First-principles data

* W(110) (clean surface), reaction C6H9* + H2O → BuCCH + OH* at a full inhibitor layer of 1-hexyne (bound by BuCCH → C6H9* + ½ H2; 5.4 per nm²), 1.48 nm² slab cell, gas phase at 10 Pa: transition-state theory on rev-vdW-DF2//r2SCAN+rVV10 (remark: r2SCAN+rVV10 missed its lab check on layers' densities and losses; the loss may only thin the layer; with estimated vibrations) lg(r_net / s⁻¹) per site, competing pathways excluded, T = 150 °C -27.7, lg(r_net / s⁻¹) per site, competing pathways excluded, T = 250 °C -18.6, lg(r_net / s⁻¹) per site, competing pathways excluded, T = 350 °C -14.0, lg(r_net / s⁻¹) per site, competing pathways excluded, T = 450 °C -11.0
* amorphous SiO2 with 4.1 OH per nm², reaction [C10H22Si]H* + RuO4 → [C10H22Si]ORuO2(OH)* at a full inhibitor layer of (dimethylamino)dimethyl(octyl)silane (bound by SiMe2(nOct)(NMe2) + H* → SiC10H23* + C2H7N; 2.8 per nm²), less one molecule per cell,, 1.45 nm² cell, gas at 10 Pa: transition-state theory on rev-vdW-DF2//r2SCAN+rVV10 (remark: not checked against measurements; one patch of a glass that a learned potential made; the reference layer relaxed to a lower form; the slab has a lower form; with estimated vibrations) lg(r_net / s⁻¹) per site, competing pathways excluded, T = 150 °C -5.6, lg(r_net / s⁻¹) per site, competing pathways excluded, T = 250 °C -4.9, lg(r_net / s⁻¹) per site, competing pathways excluded, T = 350 °C -5.9
* hydroxylated m-HfO₂(1̄11) (2.3 terminal OH/nm², 2.3 bridging OH/nm²), reaction [C6H6N]* + HfCl4 → Cl* + [C6H6N]HfCl3 at a full inhibitor layer of aniline (bound by aniline + OH* → C6H6N* + H2O; 4.6 per nm²), 1.31 nm² slab cell, gas phase at 10 Pa: transition-state theory on ωB97M-V//r2SCAN+rVV10 (remark: not checked against measurements; a higher saddle may lie on the way; an unconfirmed saddle; with estimated vibrations) lg(r_net / s⁻¹) per site, competing pathways excluded, T = 150 °C -27.5, lg(r_net / s⁻¹) per site, competing pathways excluded, T = 250 °C -22.5, lg(r_net / s⁻¹) per site, competing pathways excluded, T = 350 °C -19.1
* Cu(111) (clean surface), reaction [C2H3O2]* + HfI4 → I* + [C2H3O2]HfI3* at a full inhibitor layer of acetic acid (bound by AcOH → C2H3O2* + ½ H2; 6.7 per nm²), 1.48 nm² slab cell, gas phase at 10 Pa: transition-state theory on r2SCAN+rVV10 (remark: not checked against measurements; a product has no bond to the surface, and might desorb; from a constrained structure, not a true saddle; the top may be a constrained point on the way into the layer; with estimated vibrations) lg(r_net / s⁻¹) per site, competing pathways excluded, T = 150 °C 0.5, lg(r_net / s⁻¹) per site, competing pathways excluded, T = 250 °C 0.1, lg(r_net / s⁻¹) per site, competing pathways excluded, T = 350 °C -0.4
* TiN(111) surface with a full O monolayer at bulk-continuation N sites, one in three O present as O-H, reaction O-H* + Ru(tmm)(CO)3 → O-Ru(CO)3(tmm·H)* (Ru(tmm)(CO)3 = tricarbonyl(trimethylenemethane)ruthenium) at a full inhibitor layer of 3-hexyne (bound by hexyne + H* → C6H11*; 3.1 per nm²), less one molecule per cell,, 1.62 nm² slab cell, gas phase at 10 Pa: transition-state theory on optB88-vdW//r2SCAN+rVV10 (remark: not checked against measurements; from a constrained structure, not a true saddle; the final products' energy is unknown; with estimated vibrations) lg(r_net / s⁻¹) per site, competing pathways excluded, T = 150 °C -30.8, lg(r_net / s⁻¹) per site, competing pathways excluded, T = 250 °C -25.0, lg(r_net / s⁻¹) per site, competing pathways excluded, T = 350 °C -21.0
* Ru(0001) (clean surface), reaction CoCp(CO)2 → Co(C5H5)(CO)* + CO* (CoCp(CO)2 = dicarbonyl(cyclopentadienyl)cobalt) at a full inhibitor layer of acetic acid (bound by AcOH → C2H3O2* + ½ H2; 7.6 per nm²), 1.57 nm² slab cell, gas phase at 10 Pa: transition-state theory on r2SCAN+rVV10 (remark: not checked against measurements; from a constrained structure, not a true saddle; its electronic state is in doubt; the final products' energy is unknown; the inhibitors move aside, over an unknown barrier; with estimated vibrations) lg(r_net / s⁻¹) per site, competing pathways excluded, T = 150 °C -72.6, lg(r_net / s⁻¹) per site, competing pathways excluded, T = 250 °C -59.0, lg(r_net / s⁻¹) per site, competing pathways excluded, T = 350 °C -49.8